Computed values

Compound  Symmetry  Theory  Orbital moments (spins along c, Tc) [μB]  Orbital moments (spins along a, Tc) [μB]
cubic Rb2TcCl6  Fm-3m  r2SCAN+SOC  -0.019  -0.019